a calculation of effective masses (r2SCAN on HSE06's structure, without spin-orbit coupling) predicts that SrGa4O7 (C2/c) has an electron density-of-states effective mass of 0.37 m_0, a m*_DOS,h of 6.82 m_0, an avg. m_h* of 2.80 m_0, a minimum interband spacing to the next-higher band over near-edge electron states of 2.65 eV, a smallest principal value of the conduction-band effective mass tensor of 0.36 m_0 and an electron effective mass in the heaviest direction of 0.39 m_0.

RPBE gives cubic Sc₄Sb₃(100) surface (I4̄3d) an E_ads(N) from RPBE of -2.96 eV.

DFT-r2SCAN gives cubic TaNb₆In(321) surface (Pm3̄) a vacuum work function of 3.78 eV.

the study of a defect in HSE06 (with r2SCAN's lattice and size correction) gives Sb on Si's site in chalcopyrite MgSiAs2 (I-42d) a donor level below the CBM (HSE06) of 0.23 eV and a deepest defect transition level measured from the nearer of the VBM and CBM (HSE06) of 0.23 eV.

DFT-HSE06 predicts that cubic La₃YO₆ (Ia3̄) has a calculated VBM–CBM gap of 4.55 eV.

r2SCAN+rVV10 gives triclinic Sr₃Ge₂O₇(001) surface (P1̄) a γ_surf of 0.67 J/m².

DFT-HSE06 gives orthorhombic CaTm₂Ge₄O₁₂ (Cmme) an E_f of -2.49 eV atom⁻¹.

DD-r2SCANH with spin-orbit coupling gives monoclinic indium germanate (In₂Ge₂O₇) (P2₁/c) a difference between the lowest direct and fundamental band gaps (E_dir − E_g) in DD-r2SCANH of 0.05 eV.

DFT-r2SCAN predicts that orthorhombic Ti₂PdCu₂ (Immm) (no spin) has a ρ of 7.80 g cm⁻³, a cohesive energy (E_coh) of 4.49 eV atom⁻¹ and an electronic DOS g(E_F) of 0.74 per eV per atom.

r2SCAN+rVV10 gives orthorhombic TiSn₂ (Fddd) a calculated VBM–CBM gap of 0.00 eV.

DFT-r2SCAN predicts that Co₂CrGa Heusler alloy(210) surface has a vacuum work function of 4.18 eV.

r2SCAN+rVV10 predicts that Er3NiSn2 (Pnma) (remark: 4f moments left out; the magnetic order is undecided) has a magnetization M of 0.09 μB/atom.

DFT-r2SCAN gives trigonal potassium sulfite (K₂SO₃) (P3̄m1) a ρ of 2.47 g cm⁻³, a decomposition energy (negative if stable) of 86 meV per atom and a cohesive energy (E_coh) of 4.06 eV atom⁻¹.

DFT-r2SCAN predicts that Re3Ni (Pm-3m) has a modulus of elasticity in shear of 164 GPa and an E-modulus of 427 GPa.

DFT-r2SCAN gives monoclinic SrZn(SeO₃)₂ (P2₁/c) an ε_∞ (r2SCAN) of 3.05.

DFT-r2SCAN predicts that orthorhombic Hf₄GeC₂ (Cmcm) has a magnetization M of 0.00 μB/atom.